Relaxed structures from a DFT study of these cases:
- O on C's site with added H near the interface of nitrided SiO2 on the polar faces of 4H-SiC
- O on C's site near the interface of nitrided SiO2 on the polar faces of 4H-SiC

They can include metastable forms and reference structures, such as a clean host or a free molecule. Learned potentials proposed many of the starting structures, and made any amorphous part.

A periodic cell (C82H4N13O63Si122, charge +2, net moment 1 μB), relaxed in r2SCAN:
284
Lattice="11.0972 0 0 -0.4268 11.089 0 -0.4669 -0.38 26.8402" pbc="T T T"
C 7.962 0.699 0.529
C 2.006 2.055 0.701
C 6.314 6.504 0.742
C 3.264 7.267 0.66
C 0.199 7.933 0.654
C 10.109 2.937 0.778
C 1.198 5.054 0.844
N 4.984 1.371 0.922
N 8.353 8.78 0.876
N 5.382 9.567 0.868
N 2.433 10.249 0.934
N 10.523 10.966 0.883
N 7.074 3.602 0.967
N 4.171 4.27 0.976
N 9.228 5.821 1.001
Si 7.084 10.011 1.235
Si 1.556 0.325 1.331
Si 9.7 1.135 1.276
Si 6.661 1.896 1.336
Si 5.012 7.859 1.272
Si 1.983 8.558 1.309
Si 10.023 9.288 1.265
Si 3.733 2.576 1.352
Si 0.745 3.33 1.395
Si 8.758 4.128 1.414
Si 5.819 4.764 1.429
Si 2.924 5.497 1.417
Si -0.176 6.237 1.449
Si 8.03 7.073 1.393
Si 4.119 10.761 1.354
C 1.55 0.369 3.235
C 9.654 1.128 3.184
C 6.686 1.85 3.235
C 4.974 7.765 3.188
C 1.987 8.479 3.198
C 10.101 9.222 3.182
C 7.108 10.023 3.177
C 3.689 2.578 3.263
C 0.73 3.339 3.263
C 8.814 4.082 3.288
C 5.835 4.817 3.299
C 2.865 5.555 3.288
C -0.135 6.28 3.305
C 7.956 7.047 3.27
C 4.118 10.73 3.254
Si 0.261 1.62 3.82
Si 0.7 9.71 3.813
Si 8.818 10.483 3.822
Si 6.256 0.138 3.873
Si 3.256 0.861 3.887
Si 8.381 2.351 3.871
Si 5.404 3.079 3.895
Si 2.434 3.822 3.902
Si 10.531 4.554 3.908
Si 7.537 5.317 3.912
Si 4.566 6.054 3.898
Si 1.576 6.777 3.896
Si 9.67 7.523 3.887
Si 6.684 8.293 3.851
Si 3.696 9.002 3.856
C 0.242 1.642 5.7
C 0.701 9.675 5.701
C 8.825 10.473 5.741
C 6.249 0.134 5.782
C 3.219 0.851 5.833
C 8.382 2.35 5.769
C 5.403 3.078 5.79
C 2.433 3.83 5.793
C 10.541 4.56 5.798
C 7.542 5.311 5.797
C 4.569 6.057 5.79
C 1.579 6.789 5.796
C 9.668 7.514 5.777
C 6.682 8.276 5.764
C 3.699 8.997 5.769
Si 1.443 0.335 6.185
Si 9.652 1.117 6.363
Si 6.686 1.856 6.412
Si 3.7 2.597 6.42
Si 0.731 3.326 6.391
Si 8.824 4.077 6.399
Si 5.839 4.813 6.417
Si 2.868 5.56 6.41
Si -0.135 6.293 6.402
Si 7.963 7.034 6.409
Si 4.987 7.775 6.414
Si 2.002 8.512 6.408
Si 10.092 9.225 6.381
Si 7.113 9.991 6.398
Si 4.119 10.715 6.423
H 0.498 0.068 7.426
C 9.654 1.12 8.259
C 6.708 1.867 8.306
C 3.761 2.619 8.303
C 0.765 3.261 8.286
C 8.841 4.084 8.276
C 5.857 4.822 8.309
C 2.879 5.572 8.294
C -0.12 6.294 8.284
C 7.979 7.033 8.306
C 4.994 7.778 8.31
C 1.997 8.576 8.322
C 10.108 9.212 8.29
C 7.137 9.989 8.297
C 4.177 10.727 8.324
O 1.983 0.461 8.638
Si 7.968 0.628 8.941
Si 10.1 2.832 8.877
Si 7.143 3.595 8.942
Si 1.178 5.077 8.896
Si 9.276 5.799 8.935
Si 6.276 6.542 8.949
Si 8.401 8.749 8.944
Si 10.427 10.939 8.882
Si 5.023 1.374 8.959
Si 2.13 2.128 8.983
Si 4.165 4.347 8.96
Si 3.291 7.293 8.964
Si 0.302 8.013 8.963
Si 5.447 9.486 8.956
Si 2.548 10.227 9.052
C 10.101 2.841 10.722
C -0.078 -0.09 10.786
C 8 0.634 10.835
C 2.067 2.098 10.804
C 7.151 3.601 10.836
C 1.176 5.108 10.756
C 9.284 5.804 10.836
C 6.287 6.548 10.844
C 8.429 8.782 10.833
C 5.005 1.37 10.853
C 4.163 4.337 10.868
C 3.29 7.274 10.869
C 0.297 8.018 10.865
C 5.433 9.485 10.857
C 2.458 10.22 10.915
Si 0.735 3.351 11.189
Si 9.724 1.15 11.437
Si 1.612 0.402 11.523
Si 6.715 1.88 11.463
Si 3.731 2.617 11.508
Si 8.876 4.071 11.455
Si 5.879 4.829 11.498
Si 2.855 5.545 11.509
Si -0.112 6.279 11.506
Si 8.001 7.051 11.45
Si 4.999 7.753 11.512
Si 1.999 8.489 11.522
Si 10.136 9.282 11.475
Si 7.135 10.001 11.474
Si 4.172 10.73 11.506
C 0.743 3.338 12.907
C 9.746 1.17 13.333
C 6.703 1.887 13.326
C 8.013 7.063 13.309
C 3.709 2.62 13.402
C 8.917 4.053 13.37
C 5.921 4.835 13.406
C 2.838 5.507 13.441
C 4.983 7.725 13.428
C 1.984 8.484 13.392
C 10.132 9.322 13.381
C 7.128 10.011 13.355
C 4.16 10.716 13.382
C 1.608 0.42 13.501
C -0.113 6.256 13.455
Si 0.37 1.845 13.925
Si 8.424 2.362 13.943
Si 2.223 3.744 13.926
Si -0.365 4.391 13.941
Si 7.675 5.338 13.945
Si 6.276 0.166 13.981
Si 3.352 0.894 14.039
Si 5.443 3.135 14.026
Si 9.689 7.593 13.972
Si 6.714 8.267 13.993
Si 3.699 8.986 13.959
Si 8.82 10.558 13.961
Si 4.564 5.966 14.08
Si 1.578 6.738 14.113
Si 0.732 9.747 14.094
C 0.745 3.301 15.228
H 6.723 8.26 15.472
O 8.42 2.192 15.577
O 7.963 5.464 15.552
O 3.499 8.948 15.576
O 8.577 10.746 15.591
N 6.325 0.418 15.715
O 3.658 0.974 15.656
O 4.56 5.679 15.711
N 9.511 7.794 15.676
N 5.401 3.109 15.776
N 0.747 9.436 15.832
N 1.647 6.804 15.879
Si 7.949 0.76 16.224
Si 5.078 1.471 16.329
H 0.732 3.27 16.317
Si 2.145 8.446 16.325
Si 8.996 6.335 16.45
O 10.371 5.457 16.692
Si -0.618 8.791 16.719
Si 5.026 4.502 16.762
Si 0.62 6.263 17.196
O 6.141 5.182 17.725
O 0.037 7.693 17.732
O 7.939 0.878 17.797
O 3.921 3.935 17.841
O 8.237 6.786 17.768
O 2.602 8.426 17.846
O 9.758 9.704 17.836
O 4.921 1.526 17.939
Si 6.886 6.362 18.543
O 1.167 5.658 18.613
O 5.964 7.687 18.69
O 0.293 0.652 18.838
Si 4.003 2.6 18.778
O 2.525 1.993 18.992
Si 10.016 10.477 19.233
Si 7.631 0.392 19.304
O 6.037 10.348 19.336
Si 2.48 8.858 19.387
O 2.085 10.424 19.392
Si 1.73 0.742 19.591
O 9.013 -0.237 19.815
Si 5.546 8.842 19.75
O 7.445 5.821 19.949
Si 0.692 6.374 20.035
O 3.959 8.778 20.016
O 10.152 6.221 20.125
O 1.442 7.832 20.109
O 7.417 1.743 20.158
O 4.641 2.839 20.232
O -0.371 9.796 20.56
Si 8.814 5.529 20.764
O 8.933 3.903 20.886
O 6.245 8.44 21.145
O 1.415 0.854 21.192
Si 7.93 2.715 21.361
O 1.206 5.631 21.386
Si 5.136 2.621 21.75
Si 0.207 10.655 21.833
O 6.558 3.378 21.939
O 5.418 1.067 22.142
O 8.581 6.157 22.228
O 7.57 10.441 22.169
O 8.673 1.839 22.51
Si 6.595 9.208 22.505
O 10.521 0.012 22.783
O 3.99 3.121 22.763
O 1.257 9.879 22.8
Si 8.971 0.324 23.001
Si 1.302 5.77 22.984
O 5.283 9.797 23.24
O 2.358 6.913 23.43
Si 5.259 0.228 23.515
Si 7.727 6.628 23.491
O 7.325 8.177 23.472
O 1.83 4.37 23.566
O 6.399 5.713 23.668
O -0.089 6.13 23.721
O 3.702 0.217 23.874
Si 3.186 3.657 24.041
Si 2.022 10.346 24.153
O 8.622 0.014 24.575
O 4.585 7.315 24.728
O 6.119 0.861 24.762
O 4.196 4.678 24.796
Si 5.295 5.855 24.822
O 8.636 6.549 24.814
Si 2.989 7.526 24.77
O 2.551 9.048 24.947
O 1.489 0.12 25.125
O 2.645 2.529 25.074
Si 10.122 6.045 25.063
O -0.068 2.157 25.195
O 8.242 2.375 25.34
Si 7.579 0.867 25.484
O 9.971 4.471 25.453
Si 1.411 1.648 25.656
Si 9.714 2.909 25.791
O 2.517 6.683 26.11
O -0.279 7.147 26.102
O 6.128 5.855 26.211
H 0.783 4.688 26.594

A periodic cell (C82H4N13O63Si122, net moment 1 μB), relaxed in r2SCAN:
284
Lattice="11.0972 0 0 -0.4268 11.089 0 -0.4669 -0.38 26.8402" pbc="T T T"
C 7.973 0.709 0.544
C 2.016 2.072 0.709
C 3.275 7.299 0.698
C 0.196 7.96 0.686
C 10.117 2.949 0.793
C 6.327 6.524 0.755
N 4.993 1.383 0.928
C 1.204 5.072 0.855
N 8.362 8.797 0.89
N 5.392 9.576 0.875
N 2.438 10.261 0.945
N 10.532 10.982 0.895
N 7.084 3.614 0.972
N 4.184 4.288 0.97
N 9.238 5.834 1.003
Si 9.714 1.145 1.304
Si 5.014 7.862 1.288
Si 1.981 8.561 1.338
Si 10.035 9.3 1.298
Si 7.091 10.016 1.261
Si 1.565 0.338 1.353
Si 6.669 1.909 1.352
Si 3.746 2.595 1.362
Si 0.752 3.348 1.417
Si 8.766 4.146 1.43
Si 5.831 4.783 1.435
Si 2.935 5.522 1.421
Si 8.034 7.084 1.401
Si 4.125 10.765 1.371
Si -0.17 6.261 1.464
C 1.562 0.4 3.241
C 9.664 1.144 3.206
C 6.696 1.863 3.245
C 4.978 7.782 3.204
C 1.978 8.511 3.236
C 10.116 9.252 3.212
C 7.116 10.037 3.19
C 3.7 2.597 3.264
C 0.732 3.355 3.282
C 8.82 4.099 3.298
C 5.844 4.834 3.302
C 2.875 5.569 3.282
C -0.13 6.302 3.312
C 7.962 7.065 3.27
C 4.126 10.741 3.264
Si 6.264 0.146 3.886
Si 3.27 0.877 3.893
Si 0.274 1.632 3.856
Si 8.392 2.365 3.886
Si 5.416 3.097 3.898
Si 2.441 3.841 3.906
Si 10.534 4.583 3.928
Si 7.545 5.338 3.92
Si 4.572 6.069 3.905
Si 1.586 6.79 3.904
Si 9.671 7.547 3.899
Si 6.686 8.304 3.863
Si 3.693 9.01 3.886
Si 0.711 9.762 3.869
Si 8.826 10.494 3.855
C 0.262 1.652 5.746
C 6.259 0.139 5.79
C 3.264 0.879 5.82
C 8.394 2.363 5.782
C 5.42 3.095 5.79
C 2.439 3.836 5.793
C 10.538 4.606 5.804
C 7.545 5.329 5.803
C 4.579 6.063 5.794
C 1.611 6.771 5.771
C 9.646 7.539 5.766
C 6.679 8.287 5.773
C 3.68 8.999 5.791
C 0.728 9.811 5.768
C 8.837 10.479 5.759
Si 1.527 0.434 6.292
Si 9.662 1.114 6.374
Si 6.693 1.86 6.415
Si 3.719 2.609 6.401
Si 0.713 3.376 6.389
Si 8.832 4.101 6.401
Si 5.847 4.826 6.419
Si 2.876 5.565 6.407
Si -0.116 6.383 6.437
Si 7.967 7.056 6.411
Si 4.978 7.789 6.418
Si 10.157 9.222 6.431
Si 7.13 9.998 6.402
Si 4.125 10.708 6.422
Si 1.929 8.499 6.465
H 0.314 8.057 7.068
O 1.299 0.634 8.103
C 9.666 1.129 8.265
C 6.696 1.86 8.309
C 3.712 2.564 8.283
C 0.725 3.347 8.28
C 8.816 4.093 8.279
C 5.845 4.808 8.312
C 2.884 5.541 8.295
C -0.141 6.274 8.321
C 7.996 7.049 8.314
C 5.011 7.762 8.317
C 10.122 9.318 8.334
C 7.143 9.989 8.303
C 4.189 10.711 8.321
C 2.069 8.485 8.367
Si 10.899 -0.079 8.933
Si 7.972 0.626 8.934
Si 5.001 1.345 8.946
Si 2.011 2.132 8.87
Si 10.079 2.856 8.863
Si 7.129 3.586 8.936
Si 4.14 4.311 8.95
Si 1.165 5.099 8.899
Si 9.272 5.8 8.941
Si 6.287 6.538 8.946
Si 0.314 8.024 8.884
Si 8.424 8.781 8.95
Si 3.32 7.248 8.975
Si 5.453 9.473 8.956
Si 2.616 10.082 9.096
C 2.044 2.027 10.712
C 10.093 2.832 10.714
C -0.073 -0.094 10.813
C 8.005 0.621 10.835
C 5.006 1.341 10.843
C 7.148 3.583 10.834
C 1.182 5.088 10.761
C 9.28 5.792 10.844
C 6.29 6.529 10.846
C 8.433 8.768 10.843
C 4.156 4.302 10.859
C 3.303 7.238 10.884
C 0.305 8.007 10.851
C 5.442 9.466 10.862
C 2.476 10.185 10.953
Si 0.737 3.32 11.152
Si 9.725 1.142 11.438
Si 8.873 4.059 11.444
Si 8.004 7.036 11.447
Si 1.619 0.366 11.509
Si 6.715 1.86 11.45
Si 3.719 2.573 11.458
Si 5.877 4.806 11.483
Si 2.859 5.515 11.505
Si -0.105 6.272 11.485
Si 5.005 7.733 11.51
Si 2.002 8.45 11.522
Si 10.149 9.258 11.465
Si 7.144 9.985 11.471
Si 4.185 10.701 11.51
C 0.758 3.302 12.876
C 9.745 1.156 13.335
C 6.702 1.869 13.321
C 8.014 7.046 13.312
C 3.701 2.587 13.37
C 8.918 4.037 13.362
C 5.919 4.816 13.399
C 2.842 5.481 13.444
C -0.11 6.236 13.449
C 4.989 7.707 13.432
C 1.986 8.457 13.403
C 10.135 9.303 13.384
C 7.133 9.996 13.359
C 4.168 10.696 13.39
C 1.612 0.398 13.5
Si 0.377 1.819 13.907
Si 8.426 2.347 13.931
Si 2.231 3.716 13.898
Si -0.355 4.367 13.9
Si 7.678 5.318 13.933
Si 6.282 0.147 13.973
Si 3.355 0.87 14.024
Si 5.438 3.113 13.995
Si 9.696 7.57 13.961
Si 6.719 8.25 13.989
Si 3.704 8.963 13.954
Si 8.827 10.54 13.954
Si 4.569 5.948 14.066
Si 1.581 6.71 14.105
Si 0.737 9.723 14.084
C 0.749 3.282 15.198
O 7.965 5.44 15.549
H 6.732 8.247 15.47
O 3.657 0.96 15.649
O 8.416 2.185 15.572
O 3.507 8.924 15.579
O 8.583 10.736 15.592
N 6.328 0.405 15.715
O 4.569 5.675 15.708
N 9.522 7.768 15.675
N 5.388 3.095 15.758
N 0.752 9.418 15.834
N 1.644 6.778 15.884
Si 7.952 0.751 16.21
Si 5.077 1.457 16.31
H 0.729 3.26 16.287
Si 2.147 8.422 16.311
Si 8.998 6.314 16.44
Si 5.025 4.488 16.741
O 10.366 5.435 16.716
Si -0.61 8.769 16.711
Si 0.619 6.246 17.198
O 6.136 5.162 17.724
O 0.037 7.676 17.739
O 7.949 0.873 17.788
O 3.921 3.926 17.833
O 8.229 6.773 17.757
O 2.6 8.41 17.84
O 9.765 9.682 17.837
O 4.924 1.517 17.927
Si 6.881 6.349 18.528
O 1.164 5.649 18.626
O 5.958 7.673 18.689
O 0.283 0.645 18.83
Si 4.002 2.588 18.76
O 2.52 1.982 18.966
Si 10.014 10.464 19.226
Si 7.631 0.383 19.288
O 6.034 10.341 19.319
Si 2.474 8.85 19.374
O 2.079 10.418 19.38
Si 1.725 0.736 19.574
Si 5.543 8.837 19.741
O 9.007 -0.254 19.805
O 7.438 5.816 19.941
Si 0.683 6.376 20.038
O 3.955 8.778 20.007
O 7.416 1.732 20.148
O 10.141 6.221 20.124
O 1.437 7.834 20.108
O 4.624 2.816 20.224
O -0.372 9.802 20.564
Si 8.805 5.525 20.759
O 8.927 3.896 20.87
O 6.242 8.449 21.138
O 1.415 0.863 21.174
Si 7.919 2.712 21.349
O 1.188 5.649 21.4
Si 5.125 2.623 21.746
Si 0.206 10.671 21.832
O 6.546 3.388 21.909
O 5.43 1.078 22.15
O 8.567 6.143 22.224
O 7.582 10.437 22.166
O 8.653 1.842 22.506
Si 6.599 9.21 22.503
O 10.519 0.041 22.773
O 3.98 3.128 22.753
O 1.258 9.904 22.799
Si 8.966 0.332 23.008
Si 1.284 5.786 23.003
O 5.293 9.807 23.236
O 2.335 6.93 23.446
Si 5.27 0.238 23.526
Si 7.72 6.616 23.495
O 7.329 8.17 23.456
O 1.822 4.378 23.555
O 6.385 5.712 23.662
O -0.11 6.132 23.733
O 3.709 0.233 23.863
Si 3.178 3.668 24.039
Si 2.028 10.364 24.157
O 8.62 0.015 24.575
O 4.58 7.327 24.69
O 6.133 0.863 24.769
O 4.19 4.688 24.781
Si 5.286 5.87 24.827
O 8.622 6.54 24.813
Si 2.983 7.533 24.791
O 2.567 9.069 24.934
O 1.495 0.139 25.12
O 2.643 2.536 25.064
Si 10.114 6.058 25.096
O -0.065 2.167 25.203
O 8.256 2.372 25.344
Si 7.591 0.868 25.511
O 9.969 4.475 25.456
Si 1.413 1.661 25.675
Si 9.721 2.917 25.815
O 2.518 6.713 26.12
O -0.299 7.157 26.115
O 6.118 5.872 26.205
H 0.783 4.701 26.605

A periodic cell (C82H4N13O63Si122, charge -1), relaxed in r2SCAN:
284
Lattice="11.0972 0 0 -0.4268 11.089 0 -0.4669 -0.38 26.8402" pbc="T T T"
C 7.953 0.693 0.536
C 1.999 2.051 0.716
C 3.262 7.279 0.706
C 0.185 7.942 0.693
C 10.102 2.933 0.792
C 6.314 6.506 0.764
N 4.972 1.367 0.927
C 1.19 5.056 0.859
N 8.347 8.777 0.888
N 5.375 9.555 0.871
N 2.421 10.24 0.942
N 10.515 10.963 0.891
N 7.066 3.599 0.97
N 4.163 4.27 0.986
N 9.226 5.819 1.004
Si 9.696 1.125 1.303
Si 5.001 7.843 1.297
Si 1.969 8.543 1.345
Si 10.019 9.283 1.303
Si 7.074 9.996 1.261
Si 1.548 0.315 1.371
Si 6.648 1.893 1.355
Si 3.726 2.573 1.386
Si 0.738 3.331 1.423
Si 8.75 4.13 1.434
Si 5.813 4.765 1.447
Si 2.916 5.505 1.442
Si 8.023 7.068 1.412
Si 4.107 10.748 1.377
Si -0.182 6.244 1.474
C 9.639 1.126 3.19
C 6.674 1.847 3.239
C 4.969 7.761 3.208
C 1.97 8.49 3.235
C 10.099 9.232 3.21
C 7.099 10.02 3.187
C 1.541 0.373 3.25
C 3.677 2.57 3.28
C 0.718 3.335 3.279
C 8.805 4.083 3.296
C 5.827 4.815 3.309
C 2.854 5.553 3.307
C -0.142 6.282 3.321
C 7.954 7.048 3.28
C 4.11 10.722 3.258
Si 8.81 10.482 3.845
Si 6.245 0.131 3.887
Si 3.243 0.842 3.936
Si 0.251 1.608 3.862
Si 8.369 2.349 3.884
Si 5.391 3.074 3.913
Si 2.421 3.814 3.931
Si 10.523 4.555 3.932
Si 7.529 5.319 3.927
Si 4.556 6.05 3.917
Si 1.567 6.784 3.923
Si 9.665 7.53 3.908
Si 6.675 8.288 3.867
Si 3.686 8.996 3.877
Si 0.697 9.736 3.891
C 0.187 1.648 5.703
C 8.814 10.476 5.749
C 6.25 0.127 5.788
C 3.229 0.815 5.827
C 8.354 2.359 5.769
C 5.389 3.077 5.795
C 2.414 3.818 5.813
C 10.525 4.572 5.809
C 7.528 5.317 5.804
C 4.557 6.049 5.803
C 1.571 6.793 5.815
C 9.66 7.522 5.786
C 6.675 8.273 5.774
C 3.697 8.986 5.783
C 0.699 9.725 5.771
Si 9.632 1.129 6.369
Si 6.669 1.855 6.419
Si 3.679 2.558 6.436
Si 0.702 3.312 6.429
Si 8.809 4.081 6.405
Si 5.826 4.804 6.426
Si 2.851 5.548 6.426
Si -0.147 6.302 6.416
Si 7.96 7.039 6.42
Si 4.978 7.77 6.425
Si 1.987 8.532 6.429
Si 10.104 9.24 6.396
Si 7.114 9.991 6.405
Si 4.112 10.711 6.428
Si 1.376 0.426 6.503
H 1.822 1.785 7.284
C 9.61 1.144 8.246
C 6.695 1.859 8.312
C 3.79 2.622 8.313
C 0.699 3.35 8.33
C 8.813 4.096 8.281
C 5.85 4.82 8.317
C 2.871 5.556 8.309
C -0.13 6.319 8.296
C 7.977 7.037 8.315
C 5.001 7.762 8.322
C 2.021 8.545 8.345
C 10.108 9.216 8.284
C 7.156 9.98 8.3
C 4.23 10.689 8.332
Si -0.135 -0.087 8.68
O 2.168 0.375 8.793
Si 2.104 2.083 8.844
Si 7.973 0.628 8.931
Si 10.075 2.844 8.87
Si 7.128 3.586 8.936
Si 1.151 5.092 8.909
Si 9.27 5.806 8.931
Si 6.281 6.533 8.948
Si 8.429 8.761 8.937
Si 5.015 1.355 8.957
Si 4.159 4.328 8.959
Si 3.295 7.268 8.968
Si 0.303 8.034 8.957
Si 5.481 9.469 8.954
Si 2.633 10.152 9.102
C -0.057 -0.09 10.731
C 2.067 2.092 10.746
C 10.097 2.835 10.72
C 8.007 0.623 10.832
C 7.15 3.588 10.838
C 1.179 5.108 10.771
C 9.288 5.796 10.839
C 6.297 6.535 10.849
C 8.444 8.774 10.834
C 5.01 1.347 10.858
C 4.167 4.324 10.872
C 3.304 7.254 10.882
C 0.31 8.015 10.87
C 5.455 9.466 10.865
C 2.501 10.17 10.964
Si 0.75 3.329 11.154
Si 9.75 1.126 11.394
Si 6.721 1.861 11.449
Si 8.881 4.057 11.439
Si 8.013 7.045 11.44
Si 10.157 9.302 11.435
Si 1.627 0.392 11.459
Si 3.717 2.592 11.468
Si 5.883 4.814 11.486
Si 2.862 5.528 11.503
Si -0.104 6.275 11.494
Si 5.012 7.739 11.506
Si 2.014 8.464 11.535
Si 7.155 9.99 11.462
Si 4.195 10.707 11.515
C 0.751 3.326 12.883
C 9.756 1.158 13.315
C 6.71 1.874 13.324
C 8.021 7.053 13.309
C 3.712 2.603 13.388
C 8.92 4.046 13.364
C 5.925 4.824 13.406
C 2.844 5.493 13.448
C 4.993 7.713 13.434
C 1.991 8.463 13.415
C 10.143 9.315 13.372
C 7.142 10.002 13.356
C 4.177 10.701 13.399
C 1.619 0.408 13.492
C -0.11 6.247 13.458
Si 0.383 1.827 13.893
Si 8.439 2.348 13.918
Si 2.231 3.724 13.901
Si -0.356 4.374 13.909
Si 7.683 5.325 13.93
Si 8.839 10.551 13.941
Si 6.291 0.152 13.97
Si 3.358 0.88 14.02
Si 5.447 3.119 13.998
Si 9.701 7.585 13.951
Si 6.726 8.257 13.982
Si 3.711 8.971 13.959
Si 4.572 5.954 14.066
Si 1.584 6.718 14.106
Si 0.741 9.742 14.074
C 0.749 3.288 15.206
H 6.739 8.249 15.464
O 8.432 2.187 15.564
O 7.965 5.454 15.55
O 3.514 8.928 15.587
O 8.596 10.739 15.586
N 6.34 0.407 15.717
O 3.666 0.963 15.653
O 4.572 5.677 15.712
N 9.525 7.782 15.671
N 5.404 3.097 15.767
N 0.753 9.431 15.834
N 1.644 6.788 15.89
Si 7.966 0.755 16.199
Si 5.087 1.459 16.308
H 0.733 3.259 16.295
Si 2.146 8.434 16.306
Si 8.999 6.329 16.433
Si 5.03 4.488 16.738
O 10.363 5.448 16.724
Si -0.608 8.78 16.705
Si 0.617 6.259 17.196
O 6.138 5.163 17.728
O 0.033 7.689 17.743
O 7.962 0.876 17.782
O 3.927 3.928 17.836
O 8.232 6.783 17.756
O 2.593 8.424 17.841
O 9.762 9.69 17.836
O 4.928 1.516 17.929
Si 6.884 6.352 18.521
O 1.161 5.659 18.628
O 5.958 7.676 18.683
O 0.29 0.649 18.832
Si 4.007 2.588 18.757
O 2.525 1.985 18.977
Si 10.015 10.47 19.223
Si 7.636 0.389 19.278
O 6.043 10.342 19.316
Si 2.475 8.855 19.375
O 2.084 10.423 19.399
Si 1.727 0.74 19.581
Si 5.546 8.839 19.734
O 9.012 -0.239 19.809
O 7.437 5.821 19.938
Si 0.682 6.381 20.039
O 3.959 8.781 20.003
O 7.412 1.737 20.14
O 10.139 6.226 20.131
O 1.441 7.837 20.115
O 4.626 2.82 20.225
O -0.374 9.803 20.561
Si 8.801 5.527 20.76
O 8.92 3.897 20.872
O 6.243 8.444 21.132
O 1.406 0.866 21.18
Si 7.915 2.709 21.347
O 1.183 5.648 21.401
Si 5.12 2.616 21.746
Si 0.201 10.668 21.832
O 6.543 3.379 21.915
O 5.423 1.068 22.141
O 8.557 6.14 22.225
O 7.577 10.429 22.162
O 8.651 1.834 22.498
Si 6.594 9.202 22.499
O 10.511 0.03 22.773
O 3.975 3.114 22.757
O 1.252 9.896 22.795
Si 8.958 0.324 23.007
Si 1.276 5.777 23.006
O 5.284 9.799 23.226
Si 5.262 0.23 23.519
O 1.82 4.367 23.549
Si 7.712 6.608 23.499
O 2.323 6.922 23.45
O 7.317 8.162 23.455
O 6.381 5.701 23.668
O -0.119 6.116 23.735
O 3.701 0.223 23.853
Si 3.17 3.653 24.044
Si 2.022 10.355 24.157
O 8.605 0.002 24.57
O 4.572 7.312 24.679
O 6.124 0.856 24.758
O 4.185 4.673 24.781
Si 5.279 5.858 24.833
O 8.619 6.535 24.813
Si 2.976 7.521 24.796
O 2.565 9.059 24.929
O 1.486 0.129 25.114
O 2.629 2.523 25.064
Si 10.106 6.043 25.102
O -0.074 2.153 25.203
O 8.247 2.355 25.337
O 9.952 4.458 25.449
Si 7.578 0.854 25.514
Si 1.401 1.646 25.686
Si 9.71 2.901 25.821
O 2.517 6.697 26.122
O -0.304 7.138 26.118
O 6.107 5.865 26.21
H 0.777 4.694 26.61
